Calculated properties

| Compound | Symmetry | System | observed | Functional | Remark | Formation energy [eV per atom] |
|---|---|---|---|---|---|---|
| B3 magnesium oxide | - | - | MgO (rock salt, Fm-3m): formation enthalpy -146 kcal/mol | r2SCAN+D3(BJ) | - | -2.85 |
| trigonal Se1 Te1 W1 | P-3m1, trigonal | - | - | r2SCAN+D3(BJ) | - | -0.32 |
| trigonal Se4 Sn1 V1 | P-3m1, trigonal | - | - | DFT (LDA) | doubtful: it includes the strain energy of another functional's geometry | -0.42 |
| cubic Cu2O (cuprous oxide) | Pn-3m, cubic | - | formation enthalpy -168.6 kJ/mol (cubic) | DFT (LDA) | doubtful: it includes the strain energy of another functional's geometry | -0.46 |
| tetragonal Ba1 Ca1 Hf2 O6 | P4/mmm, tetragonal | - | - | vdW-DF-cx | doubtful: it includes the strain energy of another functional's geometry | -3.57 |
| monoclinic Hf2 O8 Si1 Sn1 | Pm, monoclinic | - | - | DFT (LDA) | doubtful: it includes the strain energy of another functional's geometry | -3.09 |
| tetragonal Mo1 Nb1 O5 | I4mm, tetragonal | - | - | revPBE | - | -2.07 |
| trigonal In1 N3 Sc1 Y1 | P3m1, trigonal | - | - | PET-OMat-S (machine-learned potential) | - | -1.13 |
| B2NP | P3m1 | - | - | PET-OMat-S (machine-learned potential) | doubtful: it includes the strain energy of another functional's geometry | 0.00 |
| cubic As4 La3 Pt3 | I-43d, cubic | - | - | MACE-MPA-0 (machine-learned potential) | - | -1.11 |
| orthorhombic O6 Pb2 Sn1 Zr1 | Pmm2, orthorhombic | - | - | revPBE | - | -1.77 |
| orthorhombic Co2 Gd2 Ni7 Sn1 | Cmmm, orthorhombic | - | - | PBE+U | - | -0.28 |
| tetragonal Cu1 In4 | I4/mmm, tetragonal | - | - | DFT-PBEsol | - | 0.08 |
| Pd4GeSi | P-6 | - | - | LAK | doubtful: it includes the strain energy of another functional's geometry | -0.47 |
| Hf2Se3Te | P-3m1 | - | - | DFT (LDA) | doubtful: it includes the strain energy of another functional's geometry | -1.18 |
| SnMgO2 | - | sheet | - | PBE+D3 | doubtful: it includes the strain energy of another functional's geometry | -1.70 |
| Sb4S4BrI3 | Pm | - | - | r2SCAN+D3(BJ) | doubtful: it includes the strain energy of another functional's geometry | -0.55 |
| monoclinic B4 Co1 Fe3 | Pm, monoclinic | - | - | BLYP | doubtful: it includes the strain energy of another functional's geometry | -0.16 |
| Ti3C2Si MAX phase | - | - | - | SCAN | doubtful: it includes the strain energy of another functional's geometry | -0.96 |
| trigonal B1 Ga1 P2 | P3m1, trigonal | - | - | DFT-PBE | - | -0.14 |
| tetragonal Cl6 Cu1 Fe1 K2 | P4/mmm, tetragonal | - | - | DFT-PBEsol | doubtful: it includes the strain energy of another functional's geometry | -1.19 |
| trigonal C8 Ge1 Si7 | P3m1, trigonal | - | - | AM05 | doubtful: it includes the strain energy of another functional's geometry | -0.17 |
| tetragonal As2 In3 Sb1 | I-4m2, tetragonal | - | - | PW91 | - | -0.20 |
| monoclinic F6 Li2 Mn1 Na1 | P2_1/c, monoclinic | - | - | PBE+U | - | -3.01 |
| PbCuTe2 | P4/mmm | - | - | DFT (LDA) | - | 0.16 |
| tetragonal Lu1 O3 Y1 | I4/mcm, tetragonal | - | - | SevenNet-0 (machine-learned potential) | - | -3.30 |
| MoReS2Te2 | P3m1 | - | - | DFT-PBE | doubtful: it includes the strain energy of another functional's geometry | -0.25 |
| rhombohedral C5 Nb1 Ta4 | R-3m, rhombohedral | - | - | PW91 | doubtful: it includes the strain energy of another functional's geometry | -0.63 |
| trigonal Ag6 Al1 Co5 | P3m1, trigonal | - | - | DFT-PBE | - | 0.25 |
| Sr2N | R-3m | - | - | LAK | - | -0.64 |
| NbC | P63/mmc | - | NbC (Fm-3m): formation enthalpy -0.7198 eV/atom (298 K) | vdW-DF2 | - | -0.57 |
| rhombohedral Al1 As1 Cl1 Cu1 | R3m, rhombohedral | - | - | DFT (LDA) | - | -0.37 |